Calculated properties

TASK on r2SCAN geometries run on W:MgZnO2 (Pmc2₁) at [W] = 6.6×10²⁰ cm⁻³, i.e. 3.12% of the Mg sites, ordered alloy, periodic array of neutral dopants, at the undoped r2SCAN lattice, site symmetry m, no spin-orbit coupling (remark: not checked against measurements; another form is close in energy, and other methods may prefer it) finished: band centre of the majority-spin W d states in the conduction band above the VBM = 4.91 eV, bottom of the W d level in the majority-spin channel of the conduction band, relative to the valence band maximum = 4.76 eV, top of the majority-spin W d level in the conduction band above the valence band edge = 5.08 eV, occupancy of the W d level in the conduction band, majority spin = 0.0 %, percentage of the majority-spin W d level in the conduction band residing on W = 65 %